Formula	Symmetry	System	measured	Theory	Calculated energy gap [eV]
triclinic Zn16Ge8Si7CN32	P1, no. 1	-	-	r2SCANh	3.98
monoclinic MgZn2Te3	Cc, no. 9	start: r²SCAN	-	GW (G₀W₀@r2SCAN)	2.93
Sc3O4Br	Cmcm	-	-	HSE	5.61
cubic ordered Hg0.25Cd0.75Te	P-43m, no. 215	-	Hg0.25Cd0.75Te (alloy, F-43m): optical gap = 1.03 eV (film, electrodeposited, annealed at 300 C, optical absorption)	HSE	1.12
tetragonal AgCuHgSnSe4	I-4, no. 82	-	-	r2SCANh	0.23
tetragonal Rb2CdSiSe4	I-42m, no. 121	-	-	evGW0	4.24
monoclinic Cr4Sn3(CPO4)(PO4)7	Cm, no. 8	-	-	r2SCAN+U	0.17
cubic Pd4C	Pm-3m, no. 221	-	-	r²SCAN	0.00
ZrSnO4	Cmmm	-	-	DD-r2SCANH with spin-orbit coupling	4.91
triclinic Bi6Ti3WO18	P1, no. 1	-	-	HSE	3.55
titanite-type CaAlTaO5	-	-	-	HSE	5.58
trigonal Hf2TiN3	P-3m1, no. 164	-	-	OFR2	0.00
Cu2CdGeTe2S2	C2	-	-	HSE	1.04
orthorhombic SbSe	Cmce, no. 64	-	-	r2SCAN+D4	0.36
LiCN5H2	P21/c	-	-	DD-r2SCANH	7.41
2H-CuScO2	-	-	CuScO2 (phase not stated): optical gap = 3.3 eV	an optimally tuned hybrid with spin-orbit coupling	4.25
triclinic In24GaAl7N32	P1, no. 1	-	-	r2SCANh	1.34
NaNbO3 (phase Q)	-	-	optical gap = 3.52 eV (orthorhombic, powder, diffuse reflectance Tauc plot)	HSE	3.83
trigonal MoTeSe	P-3m1, no. 164	-	-	rev-vdW-DF2	0.43
tetragonal CdGa2SnAs4	I-4, no. 82	-	-	r2SCAN+rVV10	0.20
orthorhombic YAu3Ga2	Imma, no. 74	-	-	r²SCAN	0.00
monoclinic Ti12Sn3GeO32	C2, no. 5	-	-	r2SCANh	3.69
HgZnS2	R3m	-	-	r2SCANh	1.36
triclinic Sr3Ge2B6O16	P-1, no. 2	-	-	HSE	6.56
monoclinic Na2Ni2C12O12·2H2O	P21/c, no. 14	-	-	HSE	4.34
orthorhombic CuAuS	Cmme, no. 67	-	-	r²SCAN	1.79
tetragonal KWN2	I-42d, no. 122	-	-	HSE	0.00
As3O2S3	I4/mmm	-	-	r2SCAN+rVV10	0.00
monoclinic BaAuO2	C2/m, no. 12	-	-	HSE	2.74
rhombohedral KY18Cu5Si6S42	R3, no. 146	-	-	r2SCANh	2.75
rhombohedral Ca7PdF16	R-3m, no. 166	-	-	PBE0	4.83
tetragonal LuCu2O4	I41/a, no. 88	-	-	HSE	2.08